## YO2 in P42/mnm, #136
HSE12s results
theoretical band gap E_g: 0.00 eV

## Fe6TlGe in P4/mmm, #123
hybrid DFT (HSE06) results
remark: doubtful: it relaxed to a cell whose proportions differ from the given one's by over 8%
cell volume per atom: 14.0 Å³ per atom